Within hybrid DFT (HSE06), Zr2N2Se (P63/mmc) is found to have a formation energy from the elements of -1.8 eV atom⁻¹.
Within BEEF-vdW, LaCu<sub>3</sub> (P6<sub>3</sub>/mmc, No. 194) is found to have a formation energy from the elements of -0.1 eV atom⁻¹.
NaCdAs (Pnma, No. 62) was studied in WC, where its formation energy from the elements equals -0.4 eV atom⁻¹.
Mg<sub>2</sub>Hg<sub>4</sub>SeS<sub>5</sub> (P1, No. 1) was studied in hybrid DFT (HSE06), where its formation energy from the elements equals -0.7 eV atom⁻¹.
Nb<sub>3</sub>VMo<sub>2</sub>Si<sub>4</sub> (Amm2, No. 38) was studied in r2SCAN-L (remark: doubtful: it includes the strain energy of another functional's geometry), where its formation energy from the elements equals -0.5 eV atom⁻¹.
Ba<sub>3</sub>NiRu<sub>2</sub>Ir<sub>3</sub>Sb<sub>5</sub>As (P1, No. 1) was studied in DFT (r2SCAN), where its formation energy from the elements equals -0.6 eV atom⁻¹.
CoAg (P-3m1) was studied in r2SCAN+rVV10 (remark: doubtful: it includes the strain energy of another functional's geometry), where its formation energy from the elements equals 0.3 eV atom⁻¹.
Within DFT (LDA), SrSbO<sub>2</sub>Cl (Cmcm, No. 63) is found to have a formation energy from the elements of -2.4 eV atom⁻¹.